formula; symmetry; case; method; mean atomic volume [Å3/atom]
BiSb; C2/m; -; r2SCAN+rVV10; 33.6
PdFeAs; I-4m2; -; DFT (r2SCAN); 16.2
CaSi2Sb; P-1; -; DFT (r2SCAN); 26.0
Pb₃Y₅; P6₃/mcm; -; r2SCAN+rVV10; 29.0
triplite-type LiFeSO₄F; -; -; r2SCAN+U; 11.0
CuTiSbS4; P3m1; -; r2SCAN+rVV10; 19.8
BaTiP2; C2/m; -; DFT (r2SCAN); 25.1
HfNi₂BaO₆; P1; -; r2SCAN+U; 12.1
FeVP; Pnma; -; DFT (r2SCAN); 11.3
W₄Ta₃₆KTe₁₀; I4/m; without spin polarization; DFT (r2SCAN); 22.0
ZrGaO₄; P2₁/c; -; DFT (r2SCAN); 12.1
full-Heusler HfFe₂Si; -; -; DFT (r2SCAN); 12.5
Ca2CuSe3; P3m1; -; DFT (r2SCAN); 24.0
Ta₂Mg₂O₅; P-1; -; DFT (r2SCAN); 11.2
Ga₃SbAs₂; I-4m2; -; r2SCAN+rVV10; 24.4
RuO3; P-1; -; r2SCAN+rVV10; 11.7